DFT results

With PBEsol on r2SCAN+rVV10 geometries, we obtain for a shorted capacitor of wurtzite Al0.67Sc0.33N (0001) between W(110) electrodes (8 cation planes thick, ordered alloy with zigzag chains of the rarer cation, bcc W strained to fit the film, abrupt single-domain model, polarized from bottom to top, with one N moved from the film's outermost layer into the electrode at the top interface, one per 83 Å², neutral cell) (remark: not checked against measurements) an energy to move that N into the electrode of 1.90 eV.